DFT results

1. wurtzite AlN alloyed with Mg and Mo at 6.25% and 2.08% of the cation sites, respectively, no applied stress, one SQS realization with cell contents Al₄₄Mg₃MoN₄₈: DFT-HSE06 (remark: not checked against measurements) lattice constant a 3.130 Å, lattice constant c 4.982 Å
2. wurtzite Al₀.₈₃Sc₀.₁₇N alloyed with Y at 8.33% of the cation sites, no applied stress, one SQS realization with cell contents Al₃₆Sc₈Y₄N₄₈: DFT-PBEsol (remark: not checked against measurements) lattice constant a 3.252 Å, lattice constant c 5.023 Å
3. polar orthorhombic (Pca21) HfO2 with Be on 3.12% of the cation sites and compensating vacancies on 1.56% of the O sites, (001) film at 0% biaxial strain, one quasi-random Hf31BeO63 cell: DFT (LDA) (remark: not checked against measurements) lattice constant a 5.182 Å, lattice parameter b 4.992 Å, lattice constant c 4.987 Å
4. Mg3Hg (R32): DFT-r2SCAN a_hex 8.257 Å, lattice parameter c (hexagonal setting) 26.306 Å